Boltzmann equation in r²SCAN run on In₂GeS (I4̄2d, tetragonal) finished: ratio of coherence conductivity κc to total lattice thermal conductivity κL at 300 K (BTE with the r2SCAN functional) = 1.53 %, ratio of maximum to minimum directional lattice thermal conductivity at 300 K from the Boltzmann transport equation with the r2SCAN functional = 1.04, lattice thermal conductivity along the least conductive direction at 300 K (BTE, r2SCAN) = 7.85 W m⁻¹ K⁻¹, mean fractional phonon linewidth at T = 300 K from r²SCAN Boltzmann transport calculations = 1.02 %, mean phonon thermal conductivity at 300 K calculated with the r2SCAN functional = 8.05 W m⁻¹ K⁻¹
r²SCAN run on γ-SrRh₂As₂ (105) surface finished: work function Φ = 3.3 eV
r²SCAN run on chalcopyrite CuGaTe2 (I-42d) finished: r2SCAN Boltzmann-transport lattice thermal conductivity κl along the best-conducting direction at 300 K = 11.90 W m⁻¹ K⁻¹
r²SCAN run on Ag₇Al₃ (C2/m, monoclinic) finished: average volume per atom = 17 A^3/atom
r²SCAN run on Tm₄ZrN₅ (C2/m, monoclinic) finished: average volume per atom = 13 A^3/atom
r²SCAN run on Sc₂HCl₂ (C2/m, monoclinic) finished: ΔEf = -1.6 eV/atom
r²SCAN run on ThCr₂Si₂C (100) surface (P4/mmm, tetragonal) finished: surface energy σ = 1.8 J/m2
r²SCAN+rVV10 run on BaCaTi2O6 (I4mm) finished: magnetic moment per atom = 0.0 μ_B/atom
G₀W₀@r²SCAN run on BaTe3 (P-421m), start: r²SCAN finished: minimum direct gap from r²SCAN-based G₀W₀ = 1.80 eV, energy of the minimum direct gap above Eg in r²SCAN-based G₀W₀ = 0.05 eV
phonons alone in r²SCAN, at 300 K run on Sc₆AsS₃ (C2/m, monoclinic), spin-orbit: if heavy finished: intrinsic (phonon-limited) resistivity ρ at 300 K = 34.45 μΩ·cm, electron MFP at 300 K (r²SCAN, incl. SOC correction if any) = 8.7 nm
HSE run on MgGa2Se2S2 (R-3m) finished: calculated min. direct gap = 2.38 eV
r²SCAN+U run on BaMn₂(PO₄)₂ (R3̄, rhombohedral) finished: ΔEf = -2.7 eV/atom